crystal, space group, theory, remark, result
S1 Te4 Zn5, Imm2, PBEsol, doubtful, average high-frequency dielectric constant 8.671; zero-frequency electronic refractive index (directional average) 2.945
pyrochlore-type indium disilicate, -, r2SCAN+D3(BJ)-ATM, -, average high-frequency dielectric constant 3.871; zero-frequency electronic refractive index (directional average) 1.968; extraordinary minus ordinary refractive index 0.000